Computed values

Compound	Space group	System	Method	Remark	Isotropic ¹¹B hyperfine coupling constant [MHz]	¹¹B anisotropic hyperfine constant b (A∥ = a + 2b) [MHz]
cubic BN (boron nitride)	F$\bar{4}$3m	H interstitial complexed with C replacing B (H$_\text{i}$–C$_\text{B}$), charge +1, spin 1/2, about C3v symmetry, nucleus: B with 4 N at 1.54 to 1.62 Å, 2.58 Å from the atom with the most spin, mean of 6 alike	r²SCAN on HSE06 geometries	in a test radical the isotropic part was over 25% off the all-electron value	4.23	1.18